Computed values

## HfZr6In (space group P-6m2), neutral Ne interstitial, 24-atom cell, from the pure elements
r²SCAN results
formation energy E_f: 4.20 eV

## AuPd2La5 (space group #140), neutral Pd vacancy, 32-atom cell, from the pure elements
vdW-DF-cx results
remark: doubtful: it includes the strain energy of another functional's geometry
formation energy E_f: 2.49 eV

## MgScPd6 (space group P4/mmm), neutral Mg vacancy, 32-atom cell, from the pure elements
r²SCAN results
formation energy E_f: 3.15 eV

## Zn3Rh2La (space group #191), neutral Rh-on-Zn antisite, 36-atom cell, from the pure elements
GGA-PBEsol results
formation energy E_f: 0.37 eV

## Sc4Al3N7 (space group C2/m), neutral Al vacancy (site 2 of 2), 42-atom cell, from the pure elements
r2SCAN+rVV10 results
remark: doubtful: it includes the strain energy of another functional's geometry
formation energy E_f: 8.61 eV

## Zr5P2Se4 (space group C2/m), neutral Se vacancy (6-fold site), 33-atom cell, from the pure elements
rVV10 results
formation energy E_f: 4.11 eV

## Zr2Pd3NiAl2 (space group P3m1), neutral Ni vacancy, 32-atom cell, from the pure elements
GGA-PBEsol results
formation energy E_f: 2.08 eV

## Sn2ZnAg6 (space group #71), neutral Zn-on-Ag antisite (11-fold site), 27-atom cell, from the pure elements
r2SCAN+rVV10 results
formation energy E_f: 0.02 eV